β-phase Si₃N₄(0001) with mixed surface termination, 6.0 NH₂ plus 6.0 NH per nm², etch step (*N)2(*NH)Si(NH2) + HI(g) → (*N)2(*NH)SiI + NH3(g) (HI replacing NH2), simulation cell with a 1.50 nm² cross-section parallel to the surface / r²SCAN+rVV10 (remark: this method missed its lab check on barriers; a higher saddle may lie on the way; the saddle covers only a later part of the step; the saddle covers only part of the step; the saddle may be that of another motion) / transition-state energy relative to the adsorbed products 1.28 eV
selenium–bismuth neutral-atom pair in isolation, lowest-lying state found, classical elastic scattering, repulsive part of the interaction, vs. relative kinetic energy / scalar-relativistic ωB97M-V (remark: not checked against measurements) / transport cross section at 100 eV 5.31 Å² / transport cross section at 300 eV 3.41 Å² / transport cross section at 1000 eV 1.94 Å² / transport cross section at 3000 eV 1.06 Å²
V_O near the Si₄O₅N₂/Si(001) interface, at a depth of 1.3 Å in amorphous Si₄O₅N₂ from interface 2, 2-fold coordinated by Si / HSE06 hybrid DFT (remark: one site in one model; this method missed its lab check) / isotropic Si-29 hyperfine coupling constant of the atom with the largest spin density, charge state +1 -780.3 MHz
amorphous In-Zn oxide (In:Zn = 1:1), In atom (neighbours O at 2.08, 2.09, 2.11, 2.13 and 2.16 Å; nearest metal Zn at 3.12 Å; 2.65 Å from the defect) at interstitial H (charge +1; as a hydroxyl; nearest metals Zn at 2.4 Å, In at 2.5 Å, Zn at 2.6 Å, In at 2.7 Å and Zn at 2.7 Å) / r2SCAN meta-GGA (remark: such values missed their lab check, which had only other elements; a learned potential made the glass; includes a lasting rearrangement of the glass) / quadrupole coupling constant C_Q of ¹¹⁵In 208 MHz / EFG asymmetry parameter η 0.71
CH₃C(CH₂)NC(CH₃)NC(CH₂)CH₃* → CH₃C(CH₂)NC(CH₃)NCCH₃* + CH₂* step on the Ni-terminated (100) facet of δ-Ni₂Si, indexed with b < a < c / RPBE//rev-vdW-DF2 / activation energy (Ea) relative to the adsorbed reactant state 1.42 eV
Li2Tl (space group Cmcm), r2SCAN structure, axes a < c < b / HSE06 hybrid DFT / ρλ along the a axis at constant λ 15.1 ×10⁻¹⁶ Ω m² / product of bulk resistivity and electron mean free path for current along b, with constant mean free path 20.0 ×10⁻¹⁶ Ω m² / ρ₀λ product along c (constant mean free path approximation) 11.3 ×10⁻¹⁶ Ω m² / resistivity times electron mean free path (same λ for all states, from the directional mean of the conductivity) 14.7 ×10⁻¹⁶ Ω m²
second intermediate in the aqueous cleavage of the Si-O bond of SiF3-OSiH3 (a cluster model of SiO2) by water (helped by NH4⁺), 3 further explicit waters, etchant at 1 mol/L, associative path; at this point: adduct / ωB97M-V/SMD//B3LYP-D4 / Wiberg bond order (WBO) of the silicon–oxygen bond to the leaving group 0.66 / intrinsic atomic orbital (IAO) charge on the Si center 2.01 e / IAO-derived partial atomic charge on the O being displaced -1.02 e
aqueous-phase oxidation of GeH(SiH₃)F-SiH₃ (a cluster representing SiGe) at the Ge-Si bond by the HO₂⁻ ion, 3 more waters included explicitly, 1 mol dm⁻³ etchant, oxidation proceeds stepwise / B3LYP-D4/C-PCM (remark: this method missed its lab check; ωB97M-V's barriers for Ge and SiGe are far above those from measured etch rates) / Gibbs free energy increase at 25 °C between the two points that define the ωB97M-V barrier 28.8 kJ mol⁻¹